DFT results

Compound	Space group	System	Theory	Remark	top zone-centre optical mode [cm⁻¹]
Zn<sub>4</sub>SSe<sub>3</sub>	P3m1, #156	-1.5% equibiaxial strain in (0001), other strain components zero	DFT (PBEsol)	without LO-TO splitting	324